{"compound": "AgNO₃", "space_group": "#167", "system": "+4.5% shear strain between [0001] and [11-20]", "method": "DFT (PBEsol)", "total energy per atom referenced to zero strain [meV per atom]": 0.849, "shearing stress (τ) [GPa]": 0.472}
{"compound": "Cu2CdGeSe2S2", "space_group": "P1", "method": "PBEsol+D3", "E_f [eV atom⁻¹]": -0.40}
{"compound": "ordered Hf₂.₅Ti₀.₅Sn", "space_group": "#139", "method": "r2SCAN meta-GGA", "E_f [eV atom⁻¹]": -0.26}
{"compound": "MgPt₅", "space_group": "#123", "method": "r2SCAN meta-GGA", "volume [A^3/atom]": 15.3}